Calculated properties

SrNiAgGe (P4/nmm) by r2SCAN → unscreened intraband plasma energy 4.58 eV, minimum unscreened plasma energy over polarizations 3.20 eV, energy of the lowest-lying plasmon 11.27 eV, Q_LSP (−ε′/ε″) at 633 nm 0.61, solar absorptance αs (opaque) 39 %, daylight transmittance of a 10 nm film 46 %
Mg2Pd5Pt5 (C2/m) by r2SCAN → average Bader charge of Mg 1.62 e, average Bader charge of Pd -0.15 e, average Bader charge of Pt -0.50 e